Crystal & Symmetry & Case & Method & Remark & Result \\
\hline
a-InGaZnO (In:Ga:Zn = 2:1:3) & - & In atom (with a share of the trapped electrons; neighbours O at 2.20, 2.23, 2.26 and 2.45 Å; nearest metal Zn at 2.65 Å; 3.23 Å from the defect) at interstitial H (charge -1; as a hydroxyl; nearest metals Zn at 2.5 Å, Zn at 2.6 Å, In at 2.8 Å, Ga at 3.0 Å and In at 3.2 Å) & HSE06 on r2SCAN geometries & such values missed their lab check, which had only other elements; a learned potential made the glass; it may ionize in a larger cell; metals trap two of the electrons, and in HSE06 such forms are almost never as stable as charge +1; includes a lasting rearrangement of the glass & quadrupole coupling C_Q of ¹¹⁵In -321 MHz; field-gradient asymmetry η 0.40 \\
HfSiO4 (hafnium silicate) & I4_1/amd & pair made of antisite Si on the Hf sublattice and the H interstitial, lowest formation energy configuration for each q & DD-r2SCAN & not checked against measurements & relaxation volume (charge +2, Fermi level at the valence band top) -3.9 Å³; relaxation volume (charge +2, Fermi level at the conduction band bottom) 3.9 Å³ \\